DFT results

At the DFT-PBEsol level, CoNi₃SiGe₃ (Pm) shows a density of states within about 0.2 eV of the Fermi energy of 0.322 states/eV per atom.